Simulation summary

compound & space group & system & method & remark & result \\
\hline
Ta$_{5}$VPdAu & Pm & 2 + 2 superlattice & DFT-PBEsol & - & average DOS within approximately ±0.4 eV of the Fermi level 1.054 states/eV per atom; spin polarisation of the electronic states near the Fermi level 7.65 %; largest local spin magnetic moment μ$_{spin}$ 0.812 μ_B \\
Ca$_{6}$SnGeO$_{2}$ & P4/mmm & 1 + 1 superlattice & r²SCAN+rVV10 & doubtful: it includes the strain energy of another functional's geometry & ΔH$_{f}$ -1.80 eV/atom \\
Hf$_{3}$Nb$_{3}$Sn$_{2}$ & R$\bar{3}$ & 2 + 2 superlattice & r²SCAN+D3(BJ)-ATM & - & average DOS within approximately ±0.4 eV of the Fermi level 0.939 states/eV per atom \\
B2AsP & P-4m2 & 1 + 1 superlattice & DFT (LDA) & - & absorption edge at α = 10 μm⁻¹ 3.433 eV; reflectivity at 589 nm 29.46 %; RI at 589 nm 3.374; 589 nm extinction coefficient 0.029; RI at 193 nm 2.490; 193 nm extinction coefficient 3.713 \\
ordered Cr$_{2}$Al$_{0.5}$Ga$_{0.5}$ & P4/mmm & 1 + 1 superlattice & rSCAN & - & net magnetic moment μ 0.32 μB per atom \\
ZrMnZn$_{3}$Cu & R3m & - & SevenNet-l3i5 (machine-learned potential) & - & ΔH$_{f}$ -0.13 eV/atom \\
Y$_{10}$CP & R$\bar{3}$m & 1 + 1 superlattice & DFT (LDA) & - & average DOS within approximately ±0.4 eV of the Fermi level 1.307 states/eV per atom \\
NbSeS & P3m1 & 1 + 1 superlattice & r²SCAN+D3(BJ) & - & atomic volume 20.5 Å³/atom \\